Formula, System, Method, Result
gaseous Cu(acac)(N2)⁺, "doublet, cation of: (acetylacetonato)(dinitrogen)copper", ωB97X-D3(BJ), min. Cu-O distance (centre to ligand) 2.028 Å; longest centre–ligand distance r_max(Cu–O) 2.039 Å; Cu–N distance (center to ligand) 1.910 Å; N-Cu-O bond angle (min.) 134 deg; widest N–Cu–O angle 137 deg; ∠O–Cu–O 89 deg
gaseous Cu(acac)(NH3)⁺, "doublet, cation of: (acetylacetonato)(ammine)copper", ωB97X-D3(BJ), min. Cu-O distance (centre to ligand) 1.803 Å; longest centre–ligand distance r_max(Cu–O) 1.868 Å; distance between the copper and nitrogen atoms 1.981 Å; N-Cu-O bond angle (min.) 98 deg; widest N–Cu–O angle 162 deg; ∠O–Cu–O 99 deg
gaseous Cu(hfac)(thf), "hfac: hexafluoroacetylacetonato, thf: tetrahydrofuran", PBE0-D3(BJ), "shortest Cu–O bond distance between the central atom and a ligand 1.871 Å; longest Cu-O bond length, centre to ligand 2.129 Å; q(Cu) of the central atom, IAO 0.69 e; Bader partial charge on the Cu centre 0.72 e"
gaseous Cu(hfac)(PEt3), hfac: hexafluoroacetylacetonato, PBE0-D3(BJ), "shortest Cu–O bond distance between the central atom and a ligand 1.966 Å; longest Cu-O bond length, centre to ligand 2.006 Å; coordination bond length Cu-P, central atom to ligand 2.136 Å; q(Cu) of the central atom, IAO 0.60 e; Bader partial charge on the Cu centre 0.53 e"